Computed values

| formula | space group | method | highest thin-film figure of merit for energy harvesting (e31,f²/ε) [GPa] | dh [pC/N] | largest shear piezoelectric strain constant [pC/N] | largest squared coupling factor of the thickness-shear mode [%] |
|---|---|---|---|---|---|---|
| BiAl(BO₃)₂ | R3̄, rhombohedral | a symmetry test for piezoelectricity | 0.0 | 0.0 | 0.0 | 0.0 |